First-principles data

We ran r²SCAN ΔSCF on r²SCAN+rVV10 geometries on an N atom (in C6H18N3Ti; bonded to 2 C and Ti; accepting an H bond from N; one of 2 alike) of the adsorbed product of the step N-Ti(NEtMe)3* + NH3 → N-Ti(NH2)(NEtMe)2* + HNEtMe (earlier: Ti(NEtMe)4 binds at N-H and loses NEtMe as HNEtMe) on TiN(111) slab capped by a complete layer of NH in place of the next N plane (adsorbed at a surface density of 1.08 × 10¹⁴ per cm²) (remark: its lab check passed, but had no case like this; an idealized termination; the product may have lower forms; the hole is probably overscreened in this small cell) and found that its BE(N 1s) relative to the Fermi edge with single-line experimental calibration is 397.91 eV, its N 1s CLS relative to the substrate component is 0.70 eV and its final-state relaxation term in BE(N 1s) − BE(substrate N 1s) is 1.26 eV.

When an N atom (bonded to 2 C and Sn, and to Si of the surface) of intact adsorbed Sn(NMe2)4 on SiO₂(101) (α-cristobalite, 4.9 F nm⁻²) (adsorbed at a surface density of 0.61 × 10¹⁴ per cm²) is calculated with r²SCAN ΔSCF on r²SCAN+rVV10 geometries (remark: its lab check passed, but had no case like this), the binding energy Eb of the nitrogen 1s level with respect to the vacuum level of the surface without adsorbates (calibrated to one measured line) is 405.37 eV.

We ran PBEsol ΔSCF on r²SCAN+rVV10 geometries on an N atom (bonded to 3 H, and to Si of the surface) of intact adsorbed NH3 on bare β-Si₃N₄ (101̄0) surface (adsorbed at a surface density of 0.76 × 10¹⁴ per cm²) (remark: its lab check passed, but had no case like this) and found that its binding energy Eb of the nitrogen 1s level with respect to the vacuum level of the surface without adsorbates (calibrated to one measured line) is 408.90 eV and its N 1s CLS relative to the substrate component is 5.24 eV.

When an N atom (in C9H23HfN3; bonded to 2 C and Hf) of the adsorbed product of the step O-Hf(NEtMe)3* + O → O-Hf(NEtMe)2(NMeCHMe)* + OH (earlier: Hf(NEtMe)4 binds at O-H and loses NEtMe as HNEtMe) on hydroxylated (1̄11) face of monoclinic-phase HfO₂ bearing 2.3 terminal and 2.3 bridging OH groups per square nanometer (adsorbed at a surface density of 0.76 × 10¹⁴ per cm²) is calculated with r²SCAN ΔSCF on r²SCAN+rVV10 geometries (remark: its lab check passed, but had no case like this; the product may have lower forms), the binding energy Eb of the nitrogen 1s level with respect to the vacuum level of the surface without adsorbates (calibrated to one measured line) is 402.96 eV.

We ran PBEsol ΔSCF on r²SCAN+rVV10 geometries on an N atom (in C12H30N4W; bonded to C and W, and to Ta of the surface; one of 2 alike) of reacted W(NtBu)2(NMe2)2 (split into C10H24N3W (on N and Ta) and C2H6N (on Ta)) on TaN(100) (cubic, clean, distorted) (adsorbed at a surface density of 0.65 × 10¹⁴ per cm²) (remark: its lab check passed, but had no case like this; the thin slab distorts; the surface is metastable, as it has a lower form; the slab is probably too thin, so it may be 0.4 eV off; other products may be lower) and found that its BE(N 1s) relative to the Fermi edge with single-line experimental calibration is 397.83 eV and its N 1s CLS relative to the substrate component is -0.81 eV.

When a surface N atom (bonded to 3 Ga, and to Hf of the adsorbate; 0.1 Å below the adsorbate-free surface's top heavy atom; one of 2 alike) beside intact adsorbed HfCl4 on clean GaN(101̄0) (adsorbed at a surface density of 1.01 × 10¹⁴ per cm²) is calculated with HSE06 ΔSCF on r²SCAN+rVV10 geometries (remark: its lab check passed, but had no case like this), the binding energy Eb of the nitrogen 1s level with respect to the vacuum level of the surface without adsorbates (calibrated to one measured line) is 401.81 eV and the N 1s CLS relative to the substrate component is 0.02 eV.

We ran PBEsol ΔSCF on r²SCAN+rVV10 geometries on an N atom (bonded to 3 H, and to Ti of the surface) of intact adsorbed NH3 on hydroxylated anatase TiO2(001), with 4.7 terminal OH per nm² (coverage 0.78 per nm²) (remark: the real surface's full reconstruction is left out; at best metastable, as a reacted form is lower) and found that its binding energy Eb of the nitrogen 1s level with respect to the vacuum level of the surface without adsorbates (calibrated to one measured line) is 405.76 eV.

We ran RPBE ΔSCF on r²SCAN+rVV10 geometries on an N atom (in a molecule with no bond to the surface; bonded to H and 2 C) of intact adsorbed pyrrole on bare Cu(111) slab (adsorbed at a surface density of 1.14 × 10¹⁴ per cm²) (remark: its lab check passed, but had no case like this; a charge-transfer final state, so the main line may lie higher) and found that its BE(N 1s) relative to the Fermi edge with single-line experimental calibration is 400.44 eV.

When an N atom (bonded to 3 C, and to Si of the surface) of intact adsorbed NMe3 on clean NiSi(010) (Pnma setting, b the shortest axis) (adsorbed at a surface density of 0.89 × 10¹⁴ per cm²) is calculated with RPBE ΔSCF on r²SCAN+rVV10 geometries (remark: its lab check passed, but had no case like this; the thin slab distorts; the surface is metastable, as it has a lower form), the BE(N 1s) relative to the Fermi edge with single-line experimental calibration is 401.11 eV.

When an N atom (bonded to 5 Ta at 2.11 to 2.28 Å; 2.5 Å from the defect's centre; in the electrode's outer plane) at interstitial O (1.9 Å into the amorphous HfO2 from the electrode's outer plane) in a stack of amorphous HfO2 between TaN(001) electrodes with 4.8 more O per nm² is calculated with LAK ΔSCF on r²SCAN geometries (remark: atoms' shifts narrowly missed their lab check; one small model of the interface; the stack has a lower, rebuilt form; includes a wider rearrangement of the stack), the N 1s XPS peak position in binding energy (EF = 0, calibrated to one measured peak) is 397.57 eV and the N 1s binding energy shift with respect to the average peak position within the electrode without the defect is -0.40 eV.

When an N atom (bonded to 2 H and C, and to In of the surface; donating an H bond to O) of intact adsorbed aniline on C-type (bixbyite) In₂O₃(111) without adsorbates (adsorbed at a surface density of 0.56 × 10¹⁴ per cm²) is calculated with PBEsol ΔSCF on r²SCAN+rVV10 geometries, the binding energy Eb of the nitrogen 1s level with respect to the vacuum level of the surface without adsorbates (calibrated to one measured line) is 405.39 eV.

We ran RPBE ΔSCF on r²SCAN+rVV10 geometries on an N atom (in N2; bonded to N, and to 3 Ta of the surface; one of 2 alike) of reacted N2O (split into N2 (on Ta) and O (on Ta)) on bare Ta(110) (coverage 0.81 per nm²) (remark: other products may be lower) and found that its BE(N 1s) relative to the Fermi edge with single-line experimental calibration is 398.11 eV.

When an N atom (bonded to 6 Ti at 1.97 to 2.46 Å; 2.1 Å from the defect's centre; 4.0 Å into the electrode from the electrode's other outer plane) at interstitial O (3.2 Å into the electrode from the electrode's outer plane) in a stack of amorphous HfO2 between TiN(001) electrodes is calculated with LAK ΔSCF on r²SCAN geometries (remark: atoms' shifts narrowly missed their lab check; one small model of the interface; the stack has a lower, rebuilt form), the N 1s XPS peak position in binding energy (EF = 0, calibrated to one measured peak) is 396.25 eV and the N 1s binding energy shift with respect to the average peak position within the electrode without the defect is -0.81 eV.

We ran r²SCAN ΔSCF on r²SCAN+rVV10 geometries on an N atom (in H3N2; bonded to 2 H and N, and to Pd of the surface) of the adsorbed product of the step N2H4 → NHNH2* + H* (N2H4 dissociates at a bond to H) on bare Pd(111) slab (adsorbed at a surface density of 0.95 × 10¹⁴ per cm²) (remark: the product may have lower forms) and found that its BE(N 1s) relative to the Fermi edge with single-line experimental calibration is 400.23 eV.

When an N atom (in C4H13AlN; bonded to 3 C and Al) of the adsorbed product of the step O-H* + AlH3(NEtMe2) → O-AlH2(NEtMe2)* + H2 on hydroxylated α-Al2O3(0001), with 15.3 bridging OH per nm² (coverage 0.73 per nm²) is calculated with PBEsol ΔSCF on r²SCAN+rVV10 geometries (remark: its lab check passed, but had no case like this; the product may have lower forms), the binding energy Eb of the nitrogen 1s level with respect to the vacuum level of the surface without adsorbates (calibrated to one measured line) is 404.56 eV.

We ran r²SCAN ΔSCF on r²SCAN+rVV10 geometries on an N atom (bonded to 2 N) of intact adsorbed benzotriazole on Ge(100)-p(2×2) (clean, buckled dimers) (adsorbed at a surface density of 0.78 × 10¹⁴ per cm²) (remark: its lab check passed, but had no case like this; less sure, as electrons probably drifted into a level that the hole pulls down) and found that its binding energy Eb of the nitrogen 1s level with respect to the vacuum level of the surface without adsorbates (calibrated to one measured line) is 405.17 eV.

We ran HSE06 ΔSCF on r²SCAN+rVV10 geometries on a surface N atom (bonded to 2 H and Al, and to Al of the adsorbate; accepting an H bond from N, donating 2 H bonds to N; 0.1 Å above the adsorbate-free surface's top heavy atom) beside intact adsorbed AlEt3 on NH₂/NH₃-terminated AlN(0001) (3:1, one adsorbate on each top Al atom) (adsorbed at a surface density of 1.00 × 10¹⁴ per cm²) (remark: its lab check passed, but had no case like this; the slab has an unscreened polarization field; the slab's own field lowers the top's lines by roughly 0.55 eV against the substrate's) and found that its binding energy Eb of the nitrogen 1s level with respect to the vacuum level of the surface without adsorbates (calibrated to one measured line) is 401.93 eV and its N 1s CLS relative to the substrate component is 1.17 eV.

When an N atom (in C9H24HfN3; bonded to 2 C and Hf; one of 2 alike) of the adsorbed product of the step O-H* + Hf(NEtMe)4 → O-Hf(NEtMe)3* + HNEtMe on hydroxylated m-ZrO₂(1̄11) surface with terminal OH, bridging OH and H₂O coverages of 2.3, 2.3 and 2.3 nm⁻² (adsorbed at a surface density of 0.75 × 10¹⁴ per cm²) is calculated with r²SCAN ΔSCF on r²SCAN+rVV10 geometries (remark: its lab check passed, but had no case like this; the product may have lower forms), the binding energy Eb of the nitrogen 1s level with respect to the vacuum level of the surface without adsorbates (calibrated to one measured line) is 402.00 eV.

When an added N atom (bonded to 3 Si at 1.83 to 1.84 Å; 1.2 Å into the Si from the interface) at a Si dangling bond (backed by three Si) with N in place of the Si (charge 0; 1.2 Å into the Si from the interface) in a stack of (001)Si/HfO₂ structure is calculated with PBEsol ΔSCF on HSE06 geometries (remark: atoms' shifts narrowly missed their lab check; one small model of the interface), the N 1s BE (vs. Si VBM, calibrated to one measured peak) is 397.34 eV.

When an N atom (bonded to 1 C at 1.39 Å, 2 Ti at 1.99 to 2.27 Å and 1 Ta at 2.21 Å; bonded to the added C; 1.4 Å outside the electrode's outer plane) at C on O's site (in the electrode's outer plane) in a stack of amorphous Ta2O5 between TiN(001) electrodes with 5.2 more O per nm² is calculated with LAK ΔSCF on r²SCAN geometries (remark: atoms' shifts narrowly missed their lab check; one small model of the interface; includes a wider rearrangement of the stack; atoms move off their sites), the N 1s XPS peak position in binding energy (EF = 0, calibrated to one measured peak) is 397.16 eV and the N 1s binding energy shift with respect to the average peak position within the electrode without the defect is -0.05 eV.

When an N atom (bonded to 2 C and Zr) of intact adsorbed Zr(NMe2)4 on bare W(110) slab (adsorbed at a surface density of 0.88 × 10¹⁴ per cm²) is calculated with PBEsol ΔSCF on r²SCAN+rVV10 geometries (remark: its lab check passed, but had no case like this; at best metastable, as a reacted form is lower; the hole is probably overscreened in this small cell; a charge-transfer final state, so the main line may lie higher), the BE(N 1s) relative to the Fermi edge with single-line experimental calibration is 398.26 eV.

We ran HSE06 ΔSCF on r²SCAN+rVV10 geometries on an N atom (in C6H7N; bonded to 2 H and C, and to Zn of the surface; donating an H bond to S) of reacted aniline (bonded to the surface, from which H2S came loose) on zinc-blende ZnS(110) surface with one H₂S for every top-layer Zn, a third of them dissociated into SH and H (adsorbed at a surface density of 0.82 × 10¹⁴ per cm²) (remark: its lab check passed, but had no case like this; the surface is metastable, as it has a lower form; other products may be lower) and found that its binding energy Eb of the nitrogen 1s level with respect to the vacuum level of the surface without adsorbates (calibrated to one measured line) is 404.80 eV.

When an N atom (in N2, which has no bond to the surface; bonded to N; one of 2 alike) of reacted N2O (split into N2 (with no bond to the surface) and O (on Al)) on bare Al(111) slab (adsorbed at a surface density of 0.91 × 10¹⁴ per cm²) is calculated with r²SCAN ΔSCF on r²SCAN+rVV10 geometries (remark: its lab check passed, but had no case like this; other products may be lower; a charge-transfer final state, so the main line may lie higher), the BE(N 1s) relative to the Fermi edge with single-line experimental calibration is 400.63 eV.

We ran RPBE ΔSCF on r²SCAN+rVV10 geometries on an N atom (in C9H24HfN3; bonded to 2 C and Hf; one of 2 alike) of reacted Hf(NEtMe)4 (split into C9H24HfN3 (on Mo and O) and C3H8N (on Mo)) on Mo(110) surface with a 1/2 ML (2×1) oxygen overlayer in threefold sites (adsorbed at a surface density of 0.55 × 10¹⁴ per cm²) (remark: its lab check passed, but had no case like this; other products may be lower) and found that its BE(N 1s) relative to the Fermi edge with single-line experimental calibration is 397.83 eV.